Calculated properties

compound, symmetry, system, method, remark, result
B19 AuCd, Pmma, "r2SCAN structure, axes b < a < c", HSE06 hybrid DFT, -, average carrier speed at the Fermi level 16.8 ×10⁵ m/s
the aqueous cleavage of the In-O bond of In(OH)2(H2O)-OIn(OH)2(H2O) (a cluster model of In2O3) by HF, -, "3 further explicit waters, etchant at 1 mol/L, a path on which the metal first binds the new group", LC-ωPBE-D3(BJ)/SMD//B3LYP-D4, "this method missed its lab check; the change with temperature is unreliable; the metal has fewer neighbors than in many solids, so may react far more easily than its film; the metal may hold too few waters; ωB97M-V's barriers on metals are below measured ones; forms with a further bridge, which can be much lower, were left out", per-bond log10 TST rate (rate in s⁻¹) for 1 M etchant at T = 80 °C 4.8
"the aqueous cleavage of the Ge-Si bond of GeH-Si at a corner of a ten-atom cage cut from silicon and capped with H, as on a (111) face, with Si elsewhere (a cluster model of SiGe) by water", -, "3 further explicit waters, in pure water, direct path with no adduct", ωB97M-V/SMD//B3LYP-D4, this method missed its lab check, "electronic energy of the pre-reaction complex with respect to the separated reactants -24.0 kJ mol⁻¹; electronic energy of the first transition state relative to the separated reactants (Ge-O forms and Ge-Si breaks) 151.4 kJ/mol; electronic energy of intermediate IM (target bond cleaved, entering group bonded to the central atom) measured from the separated-reactant limit 144.6 kJ mol⁻¹; Eel(TS2, H transfer) − Eel(separated reactants) 138.8 kJ mol⁻¹; electronic energy of the post-reaction complex with respect to the separated reactants 4.9 kJ mol⁻¹"
amorphous In-Ga-Zn oxide (In:Ga:Zn = 1:2:1), -, "O atom (neighbours Ga at 1.84 Å (which has 4 O), Ga at 1.86 Å (4 O), Zn at 1.90 Å (4 O); 2.65 Å from the defect) at an O vacancy holding one H (charge +1; as H on metal; the missing O was bonded to 3 Ga; nearest metals Ga at 1.7 Å, Ga at 2.7 Å, Zn at 3.2 Å, Ga at 3.3 Å and Zn at 3.5 Å)", HSE06 ΔSCF on r2SCAN geometries, "not checked against measurements; a learned potential made the glass; without the cell's charged background, about 0.2 eV higher per unit of positive charge", core-electron binding energy shift ΔCEBE of O 1s from the O mean in the defect-free film 0.55 eV